Within PBEsol, delta3-molybdenum mononitride is found to have a density of states within about 0.4 eV of the Fermi energy of 0.399 states/eV per atom.

Within PBEsol, an arsenic-on-silicon substitution (AsSi) (next to 1 Ni, 5 Pt and 2 Si) in Pt3NiSi4 (Pm, #6) (12.5% As-doped) is found to have a density of states within about 0.4 eV of the Fermi energy of 0.310 states/eV per atom.

Neutral molybdenum on the vanadium site (Mo_V) in Mo3VN4 (P-3m1, #164) (32 atoms/cell) was studied in RPBE, where its density of states within about 0.4 eV of the Fermi energy equals 0.408 states/eV per atom.

A gallium-on-zinc substitution (GaZn) in Al5Zn2 (C2/m, #12) (in-plane biaxial strain of +1.5%, (001) orientation (pseudocubic {311}), 1-in-10 substitution) was studied in r²SCAN, where its density of states within about 0.4 eV of the Fermi energy equals 0.345 states/eV per atom.

Within r²SCAN, cubic Laves phase Pd2Sr (Fd-3m, #227) is found to have a density of states within about 0.4 eV of the Fermi energy of 0.390 states/eV per atom.

RuVTiC (P-3m1, #164) was studied in PBEsol, where its density of states within about 0.4 eV of the Fermi energy equals 0.690 states/eV per atom, its polycrystalline shear modulus in the Voigt-Reuss-Hill approximation equals 75.62 GPa, its VRH-averaged elastic modulus E equals 205.8 GPa, its single-crystal elastic constant C11 equals 421.2 GPa, its single-crystal elastic constant C12 equals 163.3 GPa and its single-crystal elastic constant C13 equals 150.5 GPa.

Within PBE+D3(BJ), Ga substituting for In in CuInSe2 (R3m) (1 in 7) is found to have a density of states within about 0.4 eV of the Fermi energy of 0.149 states/eV per atom.

A vanadium-on-molybdenum substitution (site 1 of 3) in Mo6WC7 (P-6m2, #187) (16.7% V-doped) was studied in r²SCAN, where its density of states within about 0.4 eV of the Fermi energy equals 0.302 states/eV per atom.

Within PBE, MgZn2-type Al2Hf is found to have a density of states within about 0.4 eV of the Fermi energy of 0.351 states/eV per atom.

Zr substituting for Ta in HfTaNb2C4 (P4/mmm) (1 in 4) was studied in PBEsol, where its density of states within about 0.4 eV of the Fermi energy equals 0.308 states/eV per atom.

Mo3TiN4 (P-6m2, #187) was studied in rSCAN, where its density of states within about 0.4 eV of the Fermi energy equals 0.427 states/eV per atom.

tetragonal tungsten disilicide was studied in PBE, where its density of states within about 0.4 eV of the Fermi energy equals 0.138 states/eV per atom.

Hf2ZrC3 (C2/m) was studied in PBEsol, where its density of states within about 0.4 eV of the Fermi energy equals 0.153 states/eV per atom.

Within rSCAN, an antimony-on-silicon substitution (SbSi) (next to 2 As and 2 P) in Be2Si2As3P (Pm, #6) (1-in-8 replacement) is found to have a density of states within about 0.4 eV of the Fermi energy of 0.087 states/eV per atom.

Within r²SCAN, NbTaC (P31m, #157) is found to have a density of states within about 0.4 eV of the Fermi energy of 0.388 states/eV per atom.

A palladium-on-nickel substitution (PdNi) in rammelsbergite (nickel diarsenide) (1-in-8 replacement) was studied in r²SCAN, where its density of states within about 0.4 eV of the Fermi energy equals 0.336 states/eV per atom.

A neutral Ga-on-N antisite (site 3 of 4) in Ga3N2P (P3m1) (36-atom cell) was studied in r²SCAN (remark: doubtful), where its density of states within about 0.4 eV of the Fermi energy equals 0.187 states/eV per atom.

Within optB88-vdW, a neutral silicon vacancy (VSi) (6-fold site) in ReNbSi (P31m, #157) (27 atoms/cell) is found to have a density of states within about 0.4 eV of the Fermi energy of 0.411 states/eV per atom.

Within PBE, a neutral silicon vacancy (VSi) (next to 2 Si and 6 Zr) in C49 zirconium disilicide (30 atoms/cell) is found to have a density of states within about 0.4 eV of the Fermi energy of 0.263 states/eV per atom.

SnGe (F-43m) was studied in AM05, where its density of states within about 0.4 eV of the Fermi energy equals 0.056 states/eV per atom.

VMnCr4O8 (F-43m, #216) was studied in TPSS (remark: not the ground state; doubtful), where its density of states within about 0.4 eV of the Fermi energy equals 0.352 states/eV per atom and its spin polarisation in the vicinity of the Fermi level equals 62.75 %.

Within PBEsol, a manganese-on-vanadium substitution (Mn_V) in VFe2N3 (P3m1, #156) (1-in-4 replacement) is found to have a density of states within about 0.4 eV of the Fermi energy of 0.716 states/eV per atom, a spin polarisation in the vicinity of the Fermi level of -3.86 % and a largest atomic spin magnetic moment of 1.333 μB.

B substituting for Al (next to 4 Ag and 8 Al) in Ag3Al4 (I4/mmm) (1 in 20) was studied in LDA, where its density of states within about 0.4 eV of the Fermi energy equals 0.333 states/eV per atom.

WNbTe4 (P-6m2, #187) was studied in LDA (remark: doubtful: the average over energy may be far from the value at the Fermi level itself, and can even change the other way), where its density of states within about 0.4 eV of the Fermi energy equals 0.471 states/eV per atom.

Within PBEsol, Si2GeC (P-4m2, #115) is found to have a density of states within about 0.4 eV of the Fermi energy of 0.203 states/eV per atom.

A tellurium-on-phosphorus substitution (TeP) in ordered SnAs0.75P0.25 (Pm-3m, #221) (1-in-4 replacement) was studied in r2SCAN+SOC, where its density of states within about 0.4 eV of the Fermi energy equals 0.347 states/eV per atom.

Within r²SCAN, a neutral carbon interstitial (C_i) in B27 titanium monosilicide (32 atoms/cell) is found to have a density of states within about 0.4 eV of the Fermi energy of 0.412 states/eV per atom.

Neutral beryllium on the iridium site (BeIr) in CuIrBeLi (F-43m, #216) (32 atoms/cell) was studied in PBEsol, where its density of states within about 0.4 eV of the Fermi energy equals 0.255 states/eV per atom.

Pb substituting for Zr in HfZr2N3 (P-3m1) (1 in 8) was studied in PBEsol, where its density of states within about 0.4 eV of the Fermi energy equals 0.286 states/eV per atom.

Within PBE, a neutral Ag vacancy in MgAg (R-3m) (32-atom cell) is found to have a density of states within about 0.4 eV of the Fermi energy of 0.331 states/eV per atom.

Within r²SCAN, a gold-on-platinum substitution (AuPt) (next to 8 Co and 4 Mn) in Pt2Co3Mn3 (P4mm, #99) (12.5% Au-doped) (remark: not the ground state) is found to have a density of states within about 0.4 eV of the Fermi energy of 0.609 states/eV per atom, a spin polarisation in the vicinity of the Fermi level of -53.31 %, a net magnetic moment of the simulation cell (spin only) of 72.55 μB and a largest atomic spin magnetic moment of 3.890 μB.

Within WC, NbTiSi4 (P2_1/m, #11) is found to have a density of states within about 0.4 eV of the Fermi energy of 0.410 states/eV per atom.